Q: What does r2SCAN give for the hexagonal diuranium trinitride (10-11) surface (8.3 Å thick layer)?
A: The density of states within about 0.2 eV of the Fermi level is 0.563 states/eV per atom, the spin polarisation near the Fermi level is 100 % and the largest spin moment on one atom is 1.353 μB.

Task: estimate the r2SCAN result for Pb_Tl (site 2 of 2) in monoclinic Cu4NaO12Te2Tl3 [C2/m] (1/6 substitution) (remark: not the ground state).
Answer: net spin moment of the cell 7 μB and largest spin moment on one atom 0.613 μB